Simulation summary

tetragonal TiLaSbO [P4/nmm] by r2SCAN+rVV10 → formation energy from the elements -2.08 eV/atom
monoclinic TlLiO2 [P2/m] by r²SCAN → formation energy from the elements -1.20 eV/atom
monoclinic NaSb2 [C2/m] by HSE → formation energy from the elements -0.26 eV/atom
trigonal Rh2CuLiTe4 [P-3m1] by r²SCAN → formation energy from the elements -0.46 eV/atom
monoclinic In2Mg2Te5 [C2] by GGA-PBE → formation energy from the elements -0.56 eV/atom
CrB-type VB by r²SCAN → formation energy from the elements -0.92 eV/atom; vs experiment: formation enthalpy -138.49 kJ/mol (298 K)
tetragonal Al8NiFe4 [I-42m] by r²SCAN → formation energy from the elements -0.25 eV/atom
monoclinic LuSbO2S [P2/c] by GGA-PBE → formation energy from the elements -2.06 eV/atom
PbPtF6 [R-3] by r²SCAN → formation energy from the elements -2.00 eV/atom
cubic GdNaCs2F6 [Fm-3m] by GGA-PBE → formation energy from the elements -3.29 eV/atom
monoclinic MoVKO6 [Cm] by r²SCAN → formation energy from the elements -2.33 eV/atom
hexagonal BaMnC2O6 [P63/m] by r2SCAN+rVV10 → formation energy from the elements -2.12 eV/atom
hexagonal Rh5GdH3 [P-6m2] by r²SCAN → formation energy from the elements -0.21 eV/atom
LaYSc2O6 [Pmc21] by GGA-PBE → formation energy from the elements -3.51 eV/atom
CdCl2-type NiI2 [R-3m] by r2SCAN+rVV10 → formation energy from the elements -0.34 eV/atom; vs experiment: formation enthalpy -22.4 kcal/mol (298 K)
hexagonal GaNiCo4 [P-6] by r²SCAN → formation energy from the elements -0.03 eV/atom
tetragonal MnLiRbTe2 [I-4m2] by r2SCAN+rVV10 → formation energy from the elements -1.06 eV/atom
K2ThF6 [P-62m] by HSE → formation energy from the elements -3.75 eV/atom
rhombohedral CdPbO3 [R-3] by r2SCAN+rVV10 → formation energy from the elements -1.18 eV/atom
Ni3ZnB2 [C2/m] by GGA-PBE → formation energy from the elements -0.28 eV/atom
K2PtPb [Cmcm] by GGA-PBE → formation energy from the elements -0.10 eV/atom
orthorhombic Nb3B4 [Immm] by r²SCAN → formation energy from the elements -0.84 eV/atom
tetragonal NiCuO2 [I41/amd] by r²SCAN → formation energy from the elements -0.94 eV/atom
monoclinic KIF4 [P2/c] by PBE0 → formation energy from the elements -1.95 eV/atom
triclinic Lu4B2O9 [P1] by PBE0 → formation energy from the elements -3.33 eV/atom
Li6NiCl8 [Fm-3m] by r2SCAN+U → formation energy from the elements -1.86 eV/atom
monoclinic Fe3Ni3Se5S3 [Cm] by r²SCAN → formation energy from the elements -0.43 eV/atom
orthorhombic PdCsF4 [Imma] by r²SCAN → formation energy from the elements -2.09 eV/atom
orthorhombic Ba2NaO [Cmme] by r²SCAN → formation energy from the elements -1.43 eV/atom
orthorhombic U2O5 [Pbam] by r2SCAN+rVV10 → formation energy from the elements -3.50 eV/atom
orthorhombic CuBa2BS4 [Fddd] by GGA-PBE → formation energy from the elements -1.21 eV/atom
monoclinic ordered Cs0.4Li0.6I [C2/m] by r2SCAN+rVV10 → formation energy from the elements -1.54 eV/atom